Simulation summary

Calculations on L21 ErAu2In with r2SCAN yield an electrons per atom (filled shells, Er 5d) of 2.3, a band centre from the Fermi level (filled shells, Er 5d) of -3.10 eV, an electrons per atom (filled shells, Au 5d) of 9.6, a band centre from the Fermi level (filled shells, Au 5d) of -4.95 eV, an electrons per atom (filled shells, In 5s) of 1.2 and a band centre from the Fermi level (filled shells, In 5s) of -6.05 eV.